At the hybrid DFT (HSE06) level, S vacancy in La2S3 (Pnma) (site 4c at 0.37 0.25 0.57) (remark: further charges may be stable) shows a (+/2+) thermodynamic transition level above the valence band edge of 1.65 eV, a (+/2+) thermodynamic transition level below the conduction band edge of 0.08 eV, a (0/+) thermodynamic transition level above the valence band edge of 1.71 eV and a (0/+) thermodynamic transition level below the conduction band edge of 0.02 eV.
At the DFT (r2SCAN) level, a randomly mixed alloy of Ba$_{0.476}$Pb$_{0.524}$TiO$_3$ (P4mm, No. 99) shows a mean atomic volume of 13 Å3/atom.
According to r2SCAN+U, the (010) surface of CaFeGe2O6 (C2/c) (ending in 2 O over Ca) has a γ$_{surf}$ of 0.8 J/m^2.
According to hybrid DFT (HSE06), an O vacancy neighboring N replacing O (V$_\text{O}$–N$_\text{O}$) in InGaZnO$_4$ (P2/m, No. 10) (ordered alloy phase) (remark: shallow levels aren't counted) has a lowest stable charge state of -1 e.
According to DFT (r2SCAN), the (001) surface of La2Au4GeSi3 (P-4m2) (ending in half a plane of Au over Si) has an outward relaxation of surface Au atoms relative to the slab center of -0.47 Å.
According to DFT (r2SCAN), the (20-1) surface of Y4N2Te2Se (C2/m) (ending in half a plane of Se over YTe) has an azimuthally averaged tensile surface stress of 1.0 N/m.
According to r2SCAN with HSE06 band edges, Li on Cd's site in stannite Cu2CdSnS4 (I-42m) (in the growth that favours it most) has a formation energy (E$_F$ = E$_g$/2) of 0.31 eV.
According to r2SCAN with HSE06 band edges, an O vacancy (V$_\text{O}$) in monoclinic ZrO$_2$ (P2$_1$/c, No. 14) (at (0.43, 0.17, 0.66), Wyckoff 4e, for the growth condition that minimizes the defect's E$_f$) (remark: further charges may be stable) has a formation energy (E$_F$ = E$_g$/2) of -1.30 eV.
According to DFT (r2SCAN), the (01$\bar{1}$2) face of GeVO$_2$ (R$\bar{3}$m, No. 166) (terminated by O over GeV) has an azimuthally averaged tensile surface stress of -0.3 N/m.
At the r2SCAN+rVV10 with HSE06 band edges level, H in an interstitial position (H$_\text{i}$) in ordered Cd$_{0.25}$Zn$_{0.75}$Te (P$\bar{4}$3m, No. 215) shows a (−/+) thermodynamic transition level above the valence band edge of 1.02 eV and a (−/+) thermodynamic transition level below the conduction band edge of 1.02 eV.
At the r2SCAN+rVV10 level, Ni2AsS2 (P63/mmc) shows a mean atomic volume of 15 Å3/atom.
According to DFT (r2SCAN), the (0001) face of Sc$_3$C (R$\bar{3}$m, No. 166) (terminated by Sc over Sc and C) has a work function of 3.8 eV.
According to r2SCAN+rVV10 with HSE06 band edges, Sb on In's site in InSbS3 (Pnma) (remark: further charges may be stable) has a luminescence band width at 300 K for capture of an electron by the defect with charge +1 of 0.35 eV.
According to DFT (r2SCAN), a neutral Te vacancy (V$_\text{Te}$) in MnP-type ZrTe (Pnma, No. 62) (Te-rich) has an unrelaxed E$_{form}$ of 4.18 eV and a change in total magnetization of 0.3 μ_B.
At the DFT (r2SCAN) level, the (001) face of CoGe$_2$ (Cmce, No. 64) (terminated by 2 Ge over Ge) shows a work function of 4.7 eV.
According to r2SCAN with HSE06 band edges, interstitial H in NbRhGe (F-43m) (in the growth that favours it most) has a formation energy (E$_F$ = E$_g$/2) of 1.28 eV.
At the DFT (r2SCAN) level, a self-trapped hole polaron in AgCd$_2$AlS$_4$ (I$\bar{4}$2m, No. 121) (remark: no self-trapped carrier was found) shows an energy gain of the trapped state over the delocalized state of 0.00 eV.
At the hybrid DFT (HSE06) level, the (2$\bar{1}$$\bar{1}$2) face of SrSnTeO$_6$ (P312, No. 149) (terminated by O over O and SrSnTeO$_2$, from the bulk band edges) shows an E$_{vac}$ − E$_{CBM}$ of 3.4 eV.
At the r2SCAN with HSE06 band edges level, antisite Cu on the Hg sublattice (Cu$_\text{Hg}$) in stannite-type Cu$_2$HgSnS$_4$ shows a number of unpaired electrons in the 0 charge state of 1 and a number of unpaired electrons in the -1 charge state of 0.00.
According to r2SCAN with HSE06 band edges, V on Cu's site in Y3Cu3Sb4 (I-43d) (in the growth that favours it most) has a formation energy (E$_F$ = E$_g$/2) of 2.26 eV.
At the r2SCAN with HSE06 band edges level, antisite Ge on the Se sublattice (Ge$_\text{Se}$) in Mg$_2$GeSe$_4$ (Pnma, No. 62) (crystallographic site 8d, x/a = 0.17, y/b = 0.52, z/c = 0.25) shows a zero-phonon line energy E$_{ZPL}$ for capture of a hole by the defect with charge +1 of 1.52 eV, a Franck–Condon shift for hole capture at charge +1 of 0.57 eV, a mean energy of the phonons coupled to hole capture by a centre of charge +1 of 19 meV, a lower bound on the Huang–Rhys factor S for hole capture in charge state +1 of 29.4, a classical barrier for nonradiative hole capture in charge state +1 of 0.39 eV and a free-to-bound emission peak (radiative hole capture, initial q = +1) of 0.95 eV.
At the r2SCAN with HSE06 band edges level, Li replacing Be (Li$_\text{Be}$) in Na$_2$BeSiO$_4$ (P2$_1$/c, No. 14) (remark: further charges may be stable) shows a (−/0) thermodynamic transition level above the valence band edge of 2.10 eV and a (−/0) thermodynamic transition level below the conduction band edge of 4.42 eV.
At the DFT (r2SCAN) level, a randomly mixed alloy of BeTeSe (Se content 50.8%) (F$\bar{4}$3m, No. 216) shows a mixing energy per atom (ΔE$_{mix}$) of 35.4 meV per atom, a regular-solution interaction parameter of 0.283 eV per shared site, a density ρ of 4.70 g/cm3 and a relative volume deviation from Vegard's law of 0.2 %.
At the r2SCAN+rVV10 with HSE06 band edges level, Sb on Zn's site in CaZn2Sb2 (P-3m1) (in the growth that favours it most) (remark: further charges may be stable) shows a defect formation energy of the +1 charge state for E$_F$ at the valence band edge of 1.75 eV, a defect formation energy of the 0 charge state for E$_F$ at the valence band edge of 2.02 eV and a defect formation energy of the -1 charge state for E$_F$ at the valence band edge of 2.27 eV.